Relaxed structures from a DFT study of the aqueous cleavage of the Si-N bond of Si(NH2)3-NHSiH3 (a cluster model of silicon nitride) by water (helped by H3PO4); 3 further explicit waters

They can include metastable forms and fragments. Learned potentials proposed many of the starting structures.

The reactants' complex (21 H, 4 N, 8 O, 1 P and 2 Si atoms, singlet), relaxed in B3LYP-D4 in a continuum of water:
36
pbc="F F F"
N -0.969 0.985 1.568
Si -1.98 1.033 0.041
N -1.526 -0.474 -0.669
N -3.63 1.145 0.386
N -1.474 2.401 -0.814
Si -2.418 3.514 -1.753
O 4.294 -3.233 -1.05
O 1.722 0.693 0.894
P 2.079 -0.61 0.218
O 1.621 -1.763 1.237
O 1.173 -0.819 -1.081
O 3.505 -0.804 -0.207
O 1.442 2.906 -0.667
O 2.24 -4.193 0.445
O -0.915 -1.717 2.422
H -1.109 0.088 2.085
H 0.061 0.998 1.357
H -1.889 -0.63 -1.612
H -1.728 -1.309 -0.113
H -4.197 0.317 0.554
H -4.049 1.978 0.797
H -0.008 -1.789 2.048
H -1.475 4.472 -2.377
H -3.192 2.826 -2.818
H -3.389 4.265 -0.915
H 4.035 -2.305 -0.799
H 4.172 -3.281 -2.01
H -0.458 2.593 -0.821
H 1.833 -2.703 0.932
H 0.186 -0.673 -0.926
H 1.611 2.097 -0.122
H 1.889 2.736 -1.509
H 1.548 -4.576 -0.116
H 2.987 -3.975 -0.172
H -0.82 -1.951 3.358
H -1.173 1.759 2.211

The products' complex (21 H, 4 N, 8 O, 1 P and 2 Si atoms, singlet), relaxed in B3LYP-D4 in a continuum of water:
36
pbc="F F F"
N -2.56 1.748 -1.035
Si -2.295 -0.055 -0.257
N -1.044 0.779 0.984
N -1.87 -1.787 0.545
N 3.359 1.733 -0.789
Si 4.742 0.965 -1.544
O -3.496 0.288 0.947
O 1.381 -1.444 -1.031
P 1.932 -1.43 0.473
O 1.947 0.125 0.871
O 0.916 -2.071 1.393
O 3.313 -2.007 0.444
O -0.938 -0.273 -1.35
O -3.367 -0.78 -1.406
O -0.329 -0.793 3.414
H -3.156 2.345 -0.453
H -1.687 2.257 -1.205
H -1.001 0.284 1.89
H -0.074 0.809 0.649
H -0.88 -1.909 0.829
H -2.443 -1.986 1.37
H 3.588 2.534 -0.195
H 4.238 -0.173 -2.345
H 5.511 1.874 -2.436
H 5.637 0.493 -0.464
H -4.294 -0.254 0.899
H -1.313 1.739 1.213
H 2.635 2.04 -1.444
H 2.504 0.709 0.252
H -2.069 -2.525 -0.134
H -1.231 -0.547 -2.23
H 0.478 -1.004 -1.135
H -4.309 -0.625 -1.257
H -3.025 1.666 -1.944
H -0.983 -1.424 3.75
H 0.184 -1.298 2.729

An intermediate (21 H, 4 N, 8 O, 1 P and 2 Si atoms, singlet), relaxed in B3LYP-D4 in a continuum of water:
36
pbc="F F F"
N -1.28 1.679 1.38
Si 0.021 0.239 1.145
N 1.252 -1.187 0.661
N -1.26 -0.615 0.11
N 0.047 -0.181 2.806
Si -0.722 0.463 4.227
O 3.113 0.997 -1.106
O -0.871 0.214 -2.444
P 0.453 -0.341 -2.972
O 0.964 -1.514 -2.134
O 1.523 0.715 -3.203
O 0.023 -0.937 -4.437
O 0.959 1.366 0.413
O -1.654 2.545 -1.372
O -0.681 -3.29 -0.988
H -1.485 2.072 0.435
H -2.184 1.435 1.8
H 1.298 -1.299 -0.379
H 0.999 -2.105 1.041
H -1.195 -0.269 -0.897
H -1.149 -1.641 0.023
H 0.662 -0.961 3.039
H -0.36 1.886 4.451
H -2.202 0.4 4.12
H -0.27 -0.352 5.378
H 0.778 -1.303 -4.926
H 3.601 0.169 -0.984
H -1.417 -3.526 -1.571
H 2.204 -0.992 0.988
H -2.223 -0.454 0.423
H 1.799 1.147 -0.075
H 2.572 0.865 -1.942
H -1.018 3.253 -1.555
H -0.899 2.462 1.922
H -0.099 -2.69 -1.531
H -1.298 1.749 -1.848

An intermediate (21 H, 4 N, 8 O, 1 P and 2 Si atoms, singlet), relaxed in B3LYP-D4 in a continuum of water:
36
pbc="F F F"
N -1.659 0.966 1.912
Si -0.043 0.193 1.127
N 1.533 -0.477 0.133
N 0.525 1.818 0.774
N 0.362 -0.656 2.575
Si 1.577 -1.823 2.976
O -1.044 -0.556 0.013
O -1.519 0.471 -2.426
P -0.259 1.417 -2.749
O 1.015 0.641 -2.487
O -0.477 2.006 -4.102
O -0.359 2.59 -1.654
O -2.82 2.695 -0.181
O -0.361 -2.933 -1.014
O 1.066 -1.981 -3.115
H -2.322 0.237 2.192
H -2.149 1.56 1.215
H 1.463 -0.083 -0.827
H 2.444 -0.189 0.506
H 0.166 2.571 1.362
H 1.533 1.949 0.691
H 1.569 -1.493 0.009
H 1.538 -2.993 2.058
H 1.324 -2.278 4.364
H 2.951 -1.26 2.89
H -1.446 0.076 -1.515
H -3.532 2.241 -0.656
H -1.494 1.55 2.738
H 1.075 -1.005 -2.923
H 0.213 -3.451 -0.43
H 1.998 -2.242 -3.154
H -2.072 2.708 -0.812
H -0.767 -1.451 -0.33
H -0.258 -0.471 3.363
H 0.214 -2.665 -1.78
H 0.015 2.315 -0.743

An intermediate (21 H, 4 N, 8 O, 1 P and 2 Si atoms, singlet), relaxed in B3LYP-D4 in a continuum of water:
36
pbc="F F F"
N 1.732 -0.967 0.132
Si 0.108 -0.974 0.797
N -1.225 -0.828 -0.335
N 0.039 -2.944 0.524
N -0.173 -1.15 2.493
Si 0.046 0.014 3.755
O 1.699 2.305 -0.519
O 1.958 -0.584 -2.55
P 0.71 0.089 -3.291
O -0.537 -0.849 -2.947
O 0.955 0.031 -4.764
O 0.465 1.461 -2.68
O -1.945 2.33 -1.864
O 0.217 0.876 1
O -1.869 2.382 0.832
H 2.338 -0.213 0.455
H 2.261 -1.835 0.22
H -1.745 0.048 -0.312
H -0.785 -0.843 -1.957
H 0.759 -3.441 1.06
H -0.858 -3.355 0.805
H -2.692 2.015 1.191
H -0.923 1.138 3.696
H 1.411 0.601 3.771
H -0.166 -0.706 5.038
H 1.313 2 -1.393
H -0.639 1.428 1.016
H -1.073 1.972 -2.186
H 2.634 2.051 -0.541
H -1.906 -1.588 -0.332
H -1.981 2.38 -0.158
H -2.611 1.719 -2.213
H 1.842 -0.705 -1.546
H 0.872 1.422 0.43
H 0.179 -3.202 -0.459
H -0.413 -2.08 2.833

An intermediate (21 H, 4 N, 8 O, 1 P and 2 Si atoms, singlet), relaxed in B3LYP-D4 in a continuum of water:
36
pbc="F F F"
N 2.288 0.125 -1.823
Si 1.886 -0.276 0.052
N 1.432 -0.733 1.904
N 3.133 -1.428 0.07
N 0.188 -0.828 -0.449
Si -0.068 -2.594 -0.758
O 1.919 1.329 0.367
O -1.812 1.98 3.458
P -1.173 1.757 1.965
O -1.226 0.245 1.684
O 0.256 2.252 2.132
O -2.015 2.562 0.988
O -0.521 0.817 -2.621
O -2.754 1.621 -1.345
O -3.412 -0.644 0.284
H 2.393 -0.696 -2.429
H 1.555 0.709 -2.246
H 1.321 1.704 1.093
H 2.086 -0.295 2.561
H -0.113 -0.292 -1.302
H 3.765 -1.594 -0.708
H 1.444 -1.737 2.11
H 0.835 -2.965 -1.865
H -1.485 -2.766 -1.128
H 0.266 -3.302 0.493
H -1.366 1.167 -2.229
H 0.481 -0.391 2.14
H -2.756 1.756 3.495
H -0.474 -0.478 0.299
H 3.407 -1.954 0.895
H -0.784 0.348 -3.427
H 3.164 0.653 -1.894
H -3.345 2.271 -1.751
H -2.472 2.014 -0.46
H -2.662 -0.369 0.866
H -3.382 0.032 -0.421

An intermediate (21 H, 4 N, 8 O, 1 P and 2 Si atoms, singlet), relaxed in B3LYP-D4 in a continuum of water:
36
pbc="F F F"
N 0.915 1.457 0.654
Si 0.046 0.903 -0.993
N -0.858 0.186 -2.574
N 1.501 0.182 -1.513
N -0.552 2.489 -1.326
Si -0.388 4.031 -0.55
O -0.959 -2.555 -0.111
O 0.964 -2.94 1.507
P 1.3 -1.837 2.515
O 2.089 -0.682 1.924
O 2.355 -2.503 3.583
O 0.076 -1.399 3.323
O -1.456 0.409 2.35
O -1.057 -0.051 -0.043
O -0.437 -2.707 -2.803
H 1.689 2.112 0.499
H 0.297 1.893 1.345
H -1.872 0.331 -2.54
H -0.531 0.627 -3.44
H 1.613 -0.291 -2.404
H 2.378 0.242 -1.005
H -1.099 2.568 -2.184
H 1.032 4.465 -0.459
H -0.918 4.008 0.839
H -1.15 5.016 -1.352
H -1.76 -2.978 0.234
H -0.575 -2.793 -1.831
H -0.71 -0.835 -2.697
H 1.34 0.623 1.145
H 1.988 -3.284 4.028
H -2.369 0.211 2.609
H -0.866 -0.311 2.781
H -1.055 -1.1 -0.112
H -1.269 0.18 0.983
H -0.201 -2.747 0.563
H 0.498 -2.919 -2.943
